Within AM05, K3AuSe2 [No. 167] is found to have a calculated widest gap near the Fermi level of 2.178 eV and a calculated gap between filled and empty levels of 2.178 eV.